Simulation summary

[r²SCAN with spin-orbit coupling] orthorhombic GeSr2 in #62: E_inv (r2SCAN, negative for inverted bands) = 0.66 eV
[r²SCAN with spin-orbit coupling] rhombohedral Bi2GeTe4 in #166: E_inv (r2SCAN, negative for inverted bands) = -0.03 eV
[r²SCAN with spin-orbit coupling] Sc2GeCl2 in R-3m: E_inv (r2SCAN, negative for inverted bands) = 0.69 eV
[r²SCAN with spin-orbit coupling] tetragonal GeIn2Te in #122: E_inv (r2SCAN, negative for inverted bands) = 0.09 eV